Calculated properties

Compound & Symmetry & System & Functional & Remark & Result \\
\hline
Al$_2$BiO$_6$Y & Cm & - & MS1 & - & electron effective mass 0.52 electron masses \\
cupric selenate & C2/c & tantalum replacing selenium (TaSe), site fraction 1/6 & PBEsol+DMFT & - & largest lasting moment of a d shell in the paramagnet 0.852 μB; largest instantaneous moment of a d shell 0.940 μB \\
CoPtNiAl3 & P4/mmm & Li substituting for Ni, 1 in 8 & PBEsol+DMFT & - & largest lasting moment of a d shell in the paramagnet 0.215 μB; largest instantaneous moment of a d shell 1.327 μB \\
Nb$_3$Te$_4$ & P6$_3$/m & bromine replacing tellurium (BrTe) (6-fold site), site fraction 1/16 & WC & - & density of states within about 0.4 eV of the Fermi level 0.447 states/eV per atom \\
CuLa$_2$NiPd & P2$_1$/m & - & PET-OMat-S (machine-learned potential) & - & formation energy -0.46 eV per atom \\
Cu$_2$HfS$_2$Se & C2/m & - & TM & doubtful: it includes the strain energy of another functional's geometry & formation energy -0.82 eV per atom \\
RbReO4 & I41/a & (001) surface, 6.5 Å film & DFT-PBEsol & - & surface energy 0.14 J/m² \\
Co$_4$NiPd$_2$Pt$_3$ & P4/mmm & - & DFT-r2SCAN & - & density of states within about 0.2 eV of the Fermi level 0.895 states/eV per atom; spin polarisation near the Fermi level -67.29 %; largest spin moment on one atom 2.175 μB \\